DFT results

crystal	space group	experiment	method	result
MgBeSn2P4	I-4	-	AMSET without the carriers' screening of phonons (r2SCAN's bands fitted to HSE06's, with spin-orbit coupling)	n-type carrier mobility at 600 K computed with AMSET 84 cm²/(V s); AMSET-calculated power factor (PF) at 600 K, maximised over electron concentration 41.5 μW/(cm K²); AMSET-predicted Seebeck coefficient α at 600 K for 10¹⁹ cm⁻³ electron doping -399 μV K⁻¹; peak n-type ZT at 600 K with an assumed lattice thermal conductivity 1.12; electron drift mobility along the second-best axis at T = 600 K from AMSET 103 cm²/(V s); 1/τ$_{POP}$ (electrons, pure crystal, 600 K) 44.8 per ps
ordered Mg$_{0.2}$Hg$_{0.8}$Te	I$\bar{4}$, tetragonal	-	hybrid DFT (HSE06)	calculated smallest direct gap 0.58 eV; crystallographic density D$_{x}$ 6.95 g/cc; E$_{compound}$ − E$_{competing}$ phases 7 meV/atom
thortveitite-type zinc pyrophosphate	-	Zn2P2O7 (α, C2/c): density = 4.1 g/cm³ (directly measured density)	hybrid DFT (HSE06)	calculated smallest direct gap 6.46 eV; crystallographic density D$_{x}$ 4.23 g/cc; E$_{compound}$ − E$_{competing}$ phases 29 meV/atom
InSbTe$_{3}$	R3m, rhombohedral	-	DFT (r2SCAN)	electronic contribution to the dielectric constant 23.85
Pt$_{13}$Ag$_{3}$	P$\bar{6}$m2, hexagonal	-	DFT (r2SCAN)	shear modulus μ 61 GPa; elastic modulus (E) 168 GPa
CrTiSbO$_{6}$	P4$_{2}$nm, tetragonal	-	r2SCAN+U, with HSE06's ε∞	total (electronic + ionic) dielectric constant 18.3
BYF	C2/m, monoclinic	-	DD-RSH-CAM with spin-orbit coupling	calculated band-gap energy 13.11 eV
KLiTe(001) surface	P4/nmm, tetragonal	-	r2SCAN+rVV10	valence band maximum below the vacuum level 3.31 eV